Calculated properties

| Crystal | Space group | Functional | Calculated E_gap [eV] |
|---|---|---|---|
| La6GaAl2 | Immm | r2SCAN | 0.00 |
| Ca2MnNpO6 | R-3 | r²SCAN+U | 1.23 |
| Cs2LiCuCl6 | I4/mmm | HSE06 | 1.40 |
| LaSb3Te6 | P2_1/m, #11 | HSE06 | 0.83 |
| MnPd6Cu5 | Cmmm | r2SCAN | 0.00 |
| CaMg6NiO8 | P4/mmm | HSE06 | 4.91 |
| SrCuRuO5 | C2/c, #15 | HSE06 | 0.42 |
| La3YNi8 | R3m | r2SCAN | 0.00 |
| Fe6NiPd5 | Immm, #71 | HSE06 | 0.00 |
| Cu3NiCr8Se16 | R3m | r2SCAN | 0.00 |
| Ba2AlTe4 | P2_1/m, #11 | HSE06 | 0.00 |
| H5BNCl | Cmc2_1, #36 | HSE06 | 7.20 |
| KZnAuSe2 | Cmme, #67 | HSE06 | 2.14 |
| CeGdOs2P2O2 | P4mm, #99 | HSE06 | 0.00 |
| TaNbCu2Al2 | Amm2, #38 | r2SCAN | 0.00 |
| MgC2O4 | P21/c | r2SCAN | 4.01 |